Simulation summary

hybrid DFT (HSE06) run on tetragonal PtCoY2B [P4/mmm], +3% equibiaxial strain in (110), other strain components zero (remark: without LO-TO splitting) finished: highest optical phonon frequency at Γ = 588 1/cm